Formula & Case & Functional & Remark & Result \\
\hline
silanol-terminated SiO₂ (α-cristobalite, (101) face) with 4.9 single ≡Si–OH sites per nm² & C atom (bonded to 3 H and C; one of 2 alike) of intact adsorbed InMe2(OiPr), coverage 0.61 per nm² & PBEsol ΔSCF on r2SCAN+rVV10 geometries & not checked against measurements; at best metastable, as a reacted form is lower & core-level C 1s binding-energy shift (relative to C bonded to 3 H and C in gaseous InMe2(OiPr), a mean over 2 such atoms) 0.07 eV \\
clean Ru(0001) & C atom (bonded to H, 2 C and Ru; one of 3 alike) of intact adsorbed (2,4-dimethylpentadienyl)(ethylcyclopentadienyl)ruthenium, coverage 0.99 per nm² & r2SCAN ΔSCF on r2SCAN+rVV10 geometries & not checked against measurements; partly dissociated, with a bond stretched by over 18% & core-level C 1s binding-energy shift (relative to C bonded to H, 2 C and Ru in gaseous Ru(EtCp)(dmpd), a mean over 3 such atoms, after adding the adsorbate-free surface's work function) -0.22 eV; initial-state part of the C 1s shift (relative to C bonded to H, 2 C and Ru in gaseous Ru(EtCp)(dmpd), a mean over 3 such atoms, after adding the adsorbate-free surface's work function) 1.80 eV; final-state (screening) part of the C 1s shift (relative to C bonded to H, 2 C and Ru in gaseous Ru(EtCp)(dmpd), a mean over 3 such atoms, after adding the adsorbate-free surface's work function) -2.02 eV \\
clean W(110) & C atom (bonded to 2 C and N, and to W of the surface; C-C 1.42 to 1.46 Å, C-N 1.44 Å, C-surface W 2.43 Å) of intact adsorbed benzotriazole, coverage 0.88 per nm² & PBEsol ΔSCF on r2SCAN+rVV10 geometries & not checked against measurements & core-level C 1s binding-energy shift (relative to C bonded to N and 2 C in gaseous benzotriazole, 1.36, 1.39 and 1.41 Å from its heavy neighbours, after adding the adsorbate-free surface's work function) -1.04 eV \\
HfO₂(001) (monoclinic, aminated, 3.8 bridging NH₂ + 3.8 bridging OH per nm²) & C atom (bonded to 2 C and O) of intact adsorbed hexafluoroacetylacetone (enol), coverage 0.95 per nm² & PBEsol ΔSCF on r2SCAN+rVV10 geometries & not checked against measurements; the surface is metastable, as it has a lower form; at best metastable, as a reacted form is lower; a bond of the surface opens & C 1s core-level shift vs. gas-phase hexafluoroacetylacetone (reference C bonded to O and 2 C, 1.31, 1.36 and 1.52 Å from its non-H neighbours) -3.10 eV \\